DFT results

Compound	Case	Theory	Result
aqueous [La(C4H3O6)(H2O)6] complex	tricapped trigonal prismatic, singlet, ligand bound by 1 alcohol O, 1 alcohol OH and 1 carboxyl O, protonated at coordinated alcohol O; ligand, in any protonation state: L-tartrate	ωB97M-V/SMD//B3LYP-D4 with no outer waters	IAO charge on La 1.62 e; net IAO charge of the L-tartrate ligand -2.28 e; ⟨q_IAO⟩ of the H₂O ligands 0.11 e; q_IAO(most positive H) 0.425 e
[LaBr(H2O)7]2+ cation in aqueous media	eight-coordinate square antiprism, spin singlet	ωB97M-V/SMD//B3LYP-D4 with no outer waters	IAO charge on La 1.67 e; IAO charge q(Br) of the ligand atom -0.66 e; ⟨q_IAO⟩ of the H₂O ligands 0.14 e; q_IAO(most positive H) 0.430 e